According to ωB97M-V//r²SCAN+rVV10, the reaction Zn* + Cl* + CH3OH(g) → Zn(OCH3)* + HCl(g) at a top Zn atom (originally bonded to 4 Cl) on (100) face of ZnCl2 in the δ phase (1.82 nm² surface cell) (remark: not checked against measurements) has a reaction energy of the ligand's uptake of 0.58 eV.

According to PBEsol ΔSCF on r²SCAN+rVV10 geometries, a surface Ga atom (bonded to 3 N, and to Br of the adsorbate; 0.1 Å above the adsorbate-free surface's top heavy atom) beside reacted HBr (split into Br (on Ga) and H (on N)) on bare, unpassivated (10-10) GaN (areal coverage of 1.01 per square nanometer) (remark: its lab check passed, but had no case like this; its calibration, in a metal, may not carry over; other products may be lower) has a core-level Ga 2p3/2 binding energy (from the vacuum level of the adsorbate-free surface, calibrated to one measured line) of 1122.04 eV.

According to rev-vdW-DF2, the band of the Si-O stretch of OH bonded to Si (mixed with the bend of OH bonded to Si; motion of the slab's own bonds; 3 modes per cell) at the reacting site before the step O-H* + SiMe2(NMe2)2 → O-SiMe2(NMe2)* + HNMe2 on α-cristobalite SiO2(101) with 4.9 single silanols per nm² (1.6 nm² cell) has a mean length of the stretching bonds of 1.644 Å.

At the r²SCAN with HSE06 band edges level, a Ti interstitial defect (Ti_i) in rhombohedral aluminum trifluoride (remark: a lower state may be missing; less sure for a partly filled d or f shell; an unsure finite-size correction; the host's gap may be too narrow) shows a transition level above valence band (+3/+2) of 3.57 eV, a transition level below conduction band (+3/+2) of 6.94 eV, a transition level above valence band (+2/+1) of 7.76 eV and a transition level below conduction band (+2/+1) of 2.76 eV.

At the r²SCAN molecular dynamics level, one impact of a neutral 35 eV Ar atom on pristine (-111) facet of m-HfO2 (incident along the normal, aimed at a point 0.1 Å from the highest atom, which is O, on a line that passes 0.10 Å from O at the top and 1.82 Å from Hf 0.9 Å below the top, slab at 0 K, depths below the host's highest atom, negative above it) (remark: one trajectory, not a mean) shows a distance from the projectile to its nearest atom (at 1 fs) of 3.32 Å, a distance from the projectile to its nearest atom (at 6 fs) of 2.67 Å, a distance from the projectile to its nearest atom (at 11 fs) of 2.04 Å, a distance from the projectile to its nearest atom (at 16.5 fs) of 1.54 Å, a distance from the projectile to its nearest atom (at 20.5 fs) of 1.49 Å and a distance from the projectile to its nearest atom (at 26.1 fs) of 1.85 Å.

At the HSE06 on r²SCAN+rVV10 geometries level, anatase TiO2 with 2 Dy for Ti and 1 O vacancy in 16 formula units (lowest arrangement found, stress-free) (remark: the same calculation in r2SCAN+rVV10 missed its lab check; the rutile cell is partly reconstructed; the rutile cell can't hold a distortion that may lower it; the anatase cell is probably only metastable; these methods wrongly put other TiO2 phases below rutile) shows an energy relative to the rutile phase of -80.1 meV per formula unit.

At the HSE06 on r²SCAN geometries level, an O atom (neighbours Zn at 1.86 Å (which has 3 O), Zn at 1.90 Å (4 O), Zn at 1.91 Å (4 O); 2.55 Å from the defect) at interstitial H (charge 0; as H on metal; nearest metals Zn at 1.7 Å, Zn at 2.8 Å, Ga at 3.2 Å, Ga at 3.3 Å and Ga at 3.4 Å) in amorphous Ga-Zn oxide (Ga:Zn = 2:1) (remark: a learned potential made the glass; this form is never the stable one in HSE06) shows an isotropic ¹⁷O hyperfine coupling of -24.0 MHz, a principal ¹⁷O hyperfine value (smallest in size) of 10.0 MHz, a principal ¹⁷O hyperfine value (middle in size) of 10.0 MHz and a principal ¹⁷O hyperfine value (largest in size) of -91.0 MHz.

At the scalar-relativistic CCSD(T) level, an isolated pair of neutral Cl and Xe atoms (lowest electronic state found, relative to the separate atoms) (remark: not checked against measurements) shows an interaction energy (0.4 Å apart) of 2999.3 eV, an interaction energy (0.45 Å apart) of 2187.4 eV, an interaction energy (0.5 Å apart) of 1646.9 eV, an interaction energy (0.6 Å apart) of 975.7 eV, an interaction energy (0.7 Å apart) of 591.0 eV and an interaction energy (0.8 Å apart) of 380.3 eV.

At the scalar-relativistic Hartree-Fock level, the nickel–copper neutral-atom pair in isolation (spin-polarized (unrestricted), lowest state found) (remark: unlike r2SCAN's) shows a net number of unpaired spins (0.9 Å apart) of 5, a net number of unpaired spins (1 Å apart) of 3, a net number of unpaired spins (1.2 Å apart) of 3, a net number of unpaired spins (1.3 Å apart) of 3, a net number of unpaired spins (1.4 Å apart) of 3 and a net number of unpaired spins (1.5 Å apart) of 3.

According to ωB97M(2)//PBE0-D3(BJ), the gas-phase reaction P(vinyl)Cl2 → PCl2 + vinyl (remark: not checked against measurements) has a bond dissociation enthalpy at 298 K of 335.9 kJ/mol.

At the rev-vdW-DF2//r²SCAN+rVV10 level, an inhibitor layer of butanal (bound by butanal → C4H7O* + ½ H2) on bare Mo(110) (1.54 nm² cell) (remark: r2SCAN+rVV10 missed its lab check on layers' densities and losses) shows a reaction energy per added molecule (from 4.6 to 5.2 per nm²) of -0.76 eV, a reaction energy per added molecule (from 5.2 to 5.9 per nm²) of -0.23 eV and a reaction energy per added molecule (from 5.9 to 6.5 per nm²) of 0.43 eV.

According to ωB97M-V//ωB97X-D3(BJ), FeH(CO)3⁻ formation through loss of neutral CO in DEA to gaseous FeH(CO)4 (remark: not checked against measurements; the double hybrid and the other functionals disagree; a ground state's spin is unsure) has a thermochemical threshold energy at 0 K of -0.35 eV.